Calculated properties

| Crystal | Case | Method | Shortest Mg-Mg distance within the cluster [Å] | Shortest distance to a surface O atom [Å] | Net Hirshfeld spin moment on the cluster [μB] | Adhesion energy against the free cluster frozen in this shape (positive if bound) [eV] |
|---|---|---|---|---|---|---|
| 5-atom Mg cluster on hydroxylated monoclinic HfO2(-111), with 2.3 terminal OH and 2.3 bridging OH per nm² | lowest-energy 3D or upright configuration | r²SCAN+rVV10 | 2.87 | 1.97 | 0.9 | 4.72 |